Computed values

Ga<sub>3</sub>Au<sub>5</sub>Ca<sub>2</sub> [Cmc2<sub>1</sub>]
functional: r²SCAN
product of resistivity and electron mean free path along the least favourable axis: 39.5 ×10⁻¹⁶ Ω m²

BaMoAs<sub>2</sub>O<sub>8</sub> [P-3]
functional: r²SCAN+U
in-plane electron effective mass m*<sub>ab</sub>: 34 m0

CeNa<sub>4</sub>O<sub>4</sub> [C2/m]
functional: r²SCAN
mean atomic volume: 15 A^3/atom

Sn<sub>2</sub>ZnY<sub>6</sub> [P-62m]
functional: r²SCAN
tin 5p occupation number per atom: 3.3
DOS-weighted average of E − E<sub>F</sub> over occupied Sn 5p states: -1.96 eV

C15H14Cl2N2O2 [P-1]
functional: r²SCAN+rVV10
mean Bader effective charge Q<sub>B</sub> of C: 0.28 e
mean Bader effective charge Q<sub>B</sub> of H: 0.09 e
mean Bader effective charge Q<sub>B</sub> of O: -1.21 e
mean Bader effective charge Q<sub>B</sub> of N: -1.33 e
mean Bader effective charge Q<sub>B</sub> of Cl: -0.24 e

Pd<sub>6</sub>Sr<sub>2</sub>AsTe [Pmmn]
functional: r²SCAN
mean atomic volume: 22 A^3/atom

GaPt<sub>9</sub>Sc<sub>2</sub> [P4/mmm]
functional: r²SCAN
scandium 3d occupation number per atom: 1.8
DOS-weighted average of E − E<sub>F</sub> over occupied Sc 3d states: -3.12 eV
platinum 5d occupation number per atom: 8.9
DOS-weighted average of E − E<sub>F</sub> over occupied Pt 5d states: -3.42 eV
gallium 4s occupation number per atom: 1.3
DOS-weighted average of E − E<sub>F</sub> over occupied Ga 4s states: -6.66 eV

Ga<sub>2</sub>Na<sub>2</sub>GeSe<sub>6</sub> [Fdd2]
functional: r²SCAN+rVV10 shifted to the HSE06 gap
refractive index in the long-wavelength limit: 2.34
electronic dielectric constant: 5.46
n at 589 nm: 2.49
long-wavelength refractive-index anisotropy: 0.025
Δn at 589 nm: 0.028
V<sub>d</sub>: 11

HoRuGa₃ [Pm3̄m], ruthenium-99 Mössbauer spectra
functional: r²SCAN
Ru Mössbauer isomer shift with respect to ruthenium metal: -0.41 mm/s
quadrupole coupling eQV_zz at the Ru site: 0.23 mm/s
V<sub>zz</sub> at the Ru nucleus: 2.96 ×10²¹ V/m²
ruthenium electric field gradient (EFG) asymmetry parameter: 0.00

Al<sub>3</sub>Ga<sub>2</sub>Ag<sub>4</sub> [P3m1]
functional: r²SCAN
optical absorption per unit volume of a small spherical particle in water between 400 and 700 nm: 6.9 μm²/μm³
optical absorption per unit volume of a small spherical particle in water between 700 and 1350 nm: 1.5 μm²/μm³

Sn<sub>6</sub>PTe<sub>3</sub>Se<sub>2</sub> [C2/m], Mössbauer hyperfine parameters of 119Sn
functional: r²SCAN+rVV10
mean IS (vs. CaSnO<sub>3</sub> or SnO<sub>2</sub>): 3.33 mm/s

AuCsPo [Pmma]
functional: r²SCAN+rVV10 shifted to the HSE06 gap
refractive index in the long-wavelength limit: 2.70
electronic dielectric constant: 7.31
n at 589 nm: 3.46
long-wavelength refractive-index anisotropy: 0.815
Δn at 589 nm: 1.779
E<sub>onset</sub> (direct absorption, α = 1/μm): 1.90 eV

BaAu2BiSb [P21/m]
functional: r²SCAN+rVV10
average Bader volume per Ba atom: 27.6 Å^3
average Bader volume per Au atom: 26.6 Å^3
average Bader volume per Bi atom: 29.3 Å^3
average Bader volume per Sb atom: 26.8 Å^3

Al<sub>2</sub>Pd<sub>5</sub>U [I4/mmm]
functional: r²SCAN
uranium 6d occupation number per atom: 2.5
DOS-weighted average of E − E<sub>F</sub> over occupied U 6d states: -3.30 eV
uranium 5f occupation number per atom: 3.0
DOS-weighted average of E − E<sub>F</sub> over occupied U 5f states: -0.61 eV
palladium 4d occupation number per atom: 9.3
DOS-weighted average of E − E<sub>F</sub> over occupied Pd 4d states: -3.67 eV

Zr<sub>2</sub>Hf<sub>3</sub>Sb<sub>2</sub> [C2/m]
functional: r²SCAN
absolute value of eQV_zz/h at the antimony nucleus: 108 MHz
frequency of the uppermost Sb NQR line: 31.1 MHz

VHgO<sub>3</sub> [P-1]
functional: r²SCAN+rVV10
elastic modulus c<sub>11</sub>: 157 GPa
elastic modulus c<sub>12</sub>: 33.6 GPa
elastic modulus c<sub>13</sub>: 60.9 GPa
elastic modulus c<sub>22</sub>: 48.2 GPa
elastic modulus c<sub>23</sub>: 43.1 GPa
elastic modulus c<sub>33</sub>: 106 GPa

AlAuHf<sub>2</sub> [P4/mmm]
functional: r²SCAN
formation enthalpy: -0.4 eV per atom

Zn<sub>2</sub>ZrGe [I4/mmm]
functional: r²SCAN
nearest-neighbour spacing d(Zn–Zn): 2.62 Å
nearest-neighbour spacing d(Ge–Ge): 2.79 Å
first-neighbor distance r(Zr–Zn): 2.82 Å

SnZn<sub>12</sub>Au<sub>6</sub> [R-3m]
functional: r²SCAN
reflectance at 450 nm: 78 %
reflectance at 550 nm: 79 %
reflectance at 633 nm: 78 %
reflectance at 650 nm: 78 %

GaZn<sub>3</sub>Cu<sub>3</sub> [Cmmm]
functional: r²SCAN
reflectance at 450 nm: 54 %
reflectance at 550 nm: 66 %
reflectance at 633 nm: 76 %
reflectance at 650 nm: 79 %

Ti2N2F [I4/mmm]
functional: r²SCAN
unscreened Drude plasma energy: 4.35 eV
lowest bare plasma energy over all polarisations: 2.70 eV
lowest plasmon energy: 12.16 eV
percentage of solar radiation absorbed by an opaque slab: 63 %
visible light transmittance of a 10 nm film: 73 %
hyperbolic window width: 0.00 eV

Ca2NiGa3 [P63/mmc]
functional: r²SCAN
nickel 3d occupation number per atom: 8.9
DOS-weighted average of E − E<sub>F</sub> over occupied Ni 3d states: -1.85 eV
gallium 4s occupation number per atom: 1.3
DOS-weighted average of E − E<sub>F</sub> over occupied Ga 4s states: -6.34 eV
gallium 4p occupation number per atom: 2.7
DOS-weighted average of E − E<sub>F</sub> over occupied Ga 4p states: -2.76 eV

BaB2O4 [Pbcn]
functional: r²SCAN
electron mass parallel to the c-axis: 0.42 m0
electron effective mass m<sub>e</sub>* along the b direction: 0.61 m0
electron effective mass along a: 0.65 m0

LaBrClF [R3m]
functional: r²SCAN+rVV10
formation enthalpy: -3.2 eV per atom